Formula; Space group; Case; Functional; Remark; Result
alpha-quartz GeO2; P3121; (Al_Ge–Si_Ge) defect complex, charge 0, spin 1/2, about C1 symmetry, nucleus: Ge with 4 O at 1.73 to 1.75 Å, 3.72 Å from the atom with the most spin; DFT-HSE06; HSE06, which gave the structure, may spread the hole too far; "germanium-73 quadrupole coupling constant (QCC) -14.0 MHz; quadrupole asymmetry parameter 0.70; local spin population from Voronoi analysis 0.000 electrons"
monoclinic ZrO2; P21/c; (Ge_Zr–La_Zr) defect complex, charge 0, spin 1/2, about C1 symmetry, nucleus: Ge with 6 O at 1.87 to 2.03 Å, part of the defect, 2.92 Å from the atom with the most spin; DFT-HSE06; a lower, rearranged state exists; "germanium-73 quadrupole coupling constant (QCC) 5.79 MHz; quadrupole asymmetry parameter 0.51; local spin population from Voronoi analysis -0.004 electrons; local s-channel spin population (PAW-sphere projection) -0.002 electrons; site-projected net spin of p character (PAW sphere) -0.004 electrons"
GaN; -; (Ge_Ga–Li_Ga) defect complex, charge +1, spin 1, about C1 symmetry, nucleus: Ge with 4 N at 1.83 to 1.90 Å, part of the defect, 3.87 Å from the atom with the most spin; r²SCAN on HSE06 geometries; -; "germanium-73 quadrupole coupling constant (QCC) 21.0 MHz; local spin population from Voronoi analysis 0.000 electrons"